Computed values

r²SCAN + SOC run on tetragonal Sc2CrInC in P4/mmm finished: m_L(Cr) with spins along the c direction = -0.015 μ_B, orbital moment of Cr for a-axis magnetisation = -0.018 μ_B
r²SCAN + SOC run on tetragonal ScMnSi in P4/nmm finished: m_L(Mn) with spins along the c direction = 0.012 μ_B, orbital moment of Mn for a-axis magnetisation = 0.018 μ_B
r²SCAN + SOC run on orthorhombic CrFe4 in Fmmm finished: m_L(Cr) with spins along the c direction = 0.003 μ_B
r²SCAN + SOC run on tetragonal Cs2MnCl5 in I4mm finished: m_L(Mn) with spins along the c direction = -0.007 μ_B, orbital moment of Mn for a-axis magnetisation = 0.007 μ_B
r²SCAN + SOC run on orthorhombic Sc2FeSi2 in Immm finished: m_L(Sc) with the spin axis along [0 1 −0.68] = -0.008 μ_B, m_L(Fe) with the spin axis along [0 1 −0.68] = 0.049 μ_B, m_L(Sc) with the spin axis along [0 1 0.55] = -0.003 μ_B, m_L(Fe) with the spin axis along [0 1 0.55] = 0.050 μ_B
r²SCAN + SOC run on tetragonal HfVNi2Cu2Al2 in P-4m2 finished: m_L(Ni) with spins along the c direction = -0.002 μ_B, m_orb(Ni) for M ∥ b = -0.004 μ_B
r²SCAN + SOC run on orthorhombic ordered Fe7Ga0.5Al0.5 in Cmmm finished: m_L(Al) with spins along the c direction = -0.002 μ_B, orbital moment of Al for a-axis magnetisation = -0.002 μ_B
r²SCAN + SOC run on trigonal AgMnSe2 in P-3m1 finished: m_L(Mn) with spins along the c direction = 0.018 μ_B, m_L(Se) with spins along the c direction = 0.014 μ_B, orbital moment of Mn for a-axis magnetisation = 0.018 μ_B, orbital moment of Se for a-axis magnetisation = 0.016 μ_B
r²SCAN + SOC run on tetragonal HfMn2Si2 in I4/mmm finished: m_L(Hf) with spins along the c direction = 0.000 μ_B, m_L(Mn) with spins along the c direction = 0.027 μ_B, m_L(Si) with spins along the c direction = 0.001 μ_B, orbital moment of Hf for a-axis magnetisation = -0.019 μ_B, orbital moment of Mn for a-axis magnetisation = 0.042 μ_B, orbital moment of Si for a-axis magnetisation = -0.002 μ_B
r²SCAN + SOC run on FeAlTeO6 in P-31c finished: m_L(Fe) with spins along the c direction = 0.014 μ_B, orbital moment μ_L of Fe with magnetisation parallel to [1 −1 0] = 0.017 μ_B
r²SCAN + SOC run on monoclinic RaCrN3 in P21/m finished: m_L(Cr) with the spin axis along [−0.03 0 1] = -0.008 μ_B
r²SCAN + SOC run on monoclinic CuCoMnSe3 in P21/m finished: m_orb(Mn) for M ∥ b = 0.026 μ_B, m_L(Cu) with the spin axis along [1 0 −0.05] = 0.003 μ_B, m_L(Co) with the spin axis along [1 0 −0.05] = 0.117 μ_B, m_L(Mn) with the spin axis along [1 0 −0.05] = 0.019 μ_B
r²SCAN + SOC run on Pt2CoAl in I4/mmm finished: m_L(Pt) with spins along the c direction = 0.032 μ_B, m_L(Al) with spins along the c direction = -0.005 μ_B, orbital moment of Co for a-axis magnetisation = 0.065 μ_B, orbital moment of Al for a-axis magnetisation = -0.004 μ_B
r²SCAN + SOC run on MnPt9Cu2 in P4/mmm finished: m_L(Mn) with spins along the c direction = 0.027 μ_B, orbital moment of Mn for a-axis magnetisation = 0.030 μ_B
r²SCAN + SOC run on tetragonal MnPt5Bi in P4/mmm finished: m_L(Mn) with spins along the c direction = 0.029 μ_B, orbital moment of Mn for a-axis magnetisation = 0.020 μ_B
r²SCAN + SOC run on monoclinic Fe2PdPt8 in C2/m finished: m_L(Fe) with the spin axis along [0.32 0 1] = 0.072 μ_B, m_L(Pd) with the spin axis along [0.32 0 1] = -0.001 μ_B, m_orb(Fe) for M ∥ b = 0.071 μ_B, m_orb(Pd) for M ∥ b = -0.012 μ_B
r²SCAN + SOC run on Fe2Ir9Cu in P4/mmm finished: m_L(Fe) with spins along the c direction = 0.090 μ_B, orbital moment of Fe for a-axis magnetisation = 0.072 μ_B
r²SCAN + SOC run on SrCrCuAs2 in I-4m2 finished: m_L(Cr) with spins along the c direction = -0.017 μ_B, m_L(As) with spins along the c direction = 0.002 μ_B, orbital moment of Cr for a-axis magnetisation = -0.014 μ_B, orbital moment of As for a-axis magnetisation = 0.004 μ_B
r²SCAN + SOC run on hexagonal Sc6VBi2 in P-62m finished: m_L(Bi) with spins along the c direction = 0.006 μ_B, orbital moment of Bi for a-axis magnetisation = 0.008 μ_B
r²SCAN + SOC run on monoclinic Ba2Mn2As2O in C2/m finished: m_L(Mn) with the spin axis along [1 0 0.81] = 0.015 μ_B, m_orb(Mn) for M ∥ b = 0.009 μ_B
r²SCAN + SOC run on orthorhombic RbAgMnSe2 in Cmme finished: m_L(Mn) with spins along the c direction = 0.022 μ_B, m_orb(Mn) for M ∥ b = 0.015 μ_B
r²SCAN + SOC run on rhombohedral VMoMnFeAl in R3m finished: m_L(Mo) with spins along the c direction = -0.002 μ_B, m_L(Mn) with spins along the c direction = 0.012 μ_B, m_L(Fe) with spins along the c direction = 0.062 μ_B, orbital moment of Mo for a-axis magnetisation = 0.006 μ_B
r²SCAN + SOC run on monoclinic Ga2AlVO6 in C2/c finished: m_L(V) with the spin axis along [−0.91 0 1] = -0.033 μ_B
r²SCAN + SOC run on Ba2MnAs2 in Ibam finished: m_L(Mn) with the spin axis along [1 −0.10 0] = 0.014 μ_B, m_L(Mn) with the spin axis along [0.35 1 0] = 0.013 μ_B